DFT results

At the DFT (r2SCAN) level, Zr3Cu2Zn3 in P-62m shows a size of the Cu NMR quadrupolar coupling C_Q of 4.43 MHz, a maximum copper nuclear quadrupole resonance (NQR) frequency of 2.22 MHz, a Zn-site V_zz of -4.19 ×10²¹ V/m², an asymmetry parameter of the electric field gradient at Zn of 0.62, a size of the Zn NMR quadrupolar coupling C_Q of 12.4 MHz and a maximum zinc nuclear quadrupole resonance (NQR) frequency of 3.48 MHz. According to DFT (r2SCAN), La3PtGa10 in Pmmm has an absorptive part of the interband relative permittivity at 0.5 eV of 38, an absorptive part of the interband relative permittivity at 0.75 eV of 37, an absorptive part of the interband relative permittivity at 1 eV of 31, an absorptive part of the interband relative permittivity at 1.25 eV of 33, an absorptive part of the interband relative permittivity at 1.5 eV of 29 and an absorptive part of the interband relative permittivity at 2 eV of 22.